Simulation summary

When Ga2AlPd3O6 (#12) is calculated with vdW-DF-cx (remark: doubtful: it includes the strain energy of another functional's geometry), the enthalpy of formation is -1.64 eV per atom.
When defect chalcopyrite Al2CdTe4 is calculated with LAK, the enthalpy of formation is -0.55 eV per atom.